Calculated properties

* ZrMo6O20 [C2, monoclinic]: rev-vdW-DF2 calculated density 4.22 g cm⁻³